Calculations on thermal ALD of Ni on Ni(111) from NiCp(NO), then chd (doses: 10 Pa for 2 s then 100 Pa for 10 s, with 5 s purges, chd: 1,3-cyclohexadiene) with a mean-field microkinetic model on rev-vdW-DF2 (worse than guessing on published processes) (remark: this model missed its lab check; may miss an oxide, with no Hubbard U; the model has no sink for the precursor's carbon, so any that stays limits growth; no growth of Ni, with solid Ni3N (which is unstable to its elements at 300 °C, and so stands for an impure film) favoured; that may be false, as this functional puts deposition too far uphill) yield a net per-cycle Ni growth at 100 °C of 0.00 atoms/nm².